Simulation summary

InGaZnO4 (P2/m), vacancy of In next to a vacancy of O, Ga and Zn ordered in rows, charge 0, spin 1/2, on the In site with 6 O at a mean 2.19 Å and the O site with 3 In and 1 Zn at a mean 2.12 Å, about Cs symmetry, nucleus: In with 6 O at 2.15 to 2.21 Å, 3.82 Å from the atom with the most spin | HSE06 (remark: the isotropic part lacks core polarization) | principal ¹¹⁵In hyperfine coupling constant of smallest magnitude: -1.37 MHz | indium-115 hyperfine tensor eigenvalue with the second-largest absolute value: -2.50 MHz | largest-magnitude principal component of the indium-115 hyperfine interaction: -2.57 MHz
bixbyite indium(III) oxide (Ia$\bar{3}$), N atom occupying an O lattice site, charge 0, spin 1/2, about C1 symmetry, nucleus: In with 5 O at 2.10 to 2.21 Å and 1 N at 2.48 Å, 2.48 Å from the atom with the most spin | HSE06 (remark: the isotropic part lacks core polarization) | principal ¹¹⁵In hyperfine coupling constant of smallest magnitude: -158 MHz | indium-115 hyperfine tensor eigenvalue with the second-largest absolute value: -207 MHz | largest-magnitude principal component of the indium-115 hyperfine interaction: -208 MHz
indium(III) phosphide, vacancy–vacancy complex (V$_{P}$–V$_{In}$), charge -1, spin 1/2, about C3v symmetry, nucleus: In with 3 P at 2.53 to 2.54 Å, with the most spin, mean of 3 alike | HSE06 (remark: this charge is never the stable one; the isotropic part lacks core polarization) | principal ¹¹⁵In hyperfine coupling constant of smallest magnitude: 266 MHz | indium-115 hyperfine tensor eigenvalue with the second-largest absolute value: 268 MHz | largest-magnitude principal component of the indium-115 hyperfine interaction: 425 MHz
silicon, vacancy–In complex (V$_{Si}$–In$_{Si}$), charge -2, spin 1/2, about C2h symmetry, nucleus: In with 6 Si at 2.81 to 2.83 Å, part of the defect, 2.83 Å from the atom with the most spin | HSE06 (remark: the isotropic part lacks core polarization) | principal ¹¹⁵In hyperfine coupling constant of smallest magnitude: -328 MHz | indium-115 hyperfine tensor eigenvalue with the second-largest absolute value: -342 MHz | largest-magnitude principal component of the indium-115 hyperfine interaction: -350 MHz